DFT results

1. orthorhombic Hg₂O₄Si (space group Fddd, orthorhombic), nanosheet, 2-layer: PBE+D3(BJ) ionization potential 6.74 eV
2. Mo₂S₃Se₃W, nanosheet: DFT-PBEsol (remark: doubtful) ionization potential 5.97 eV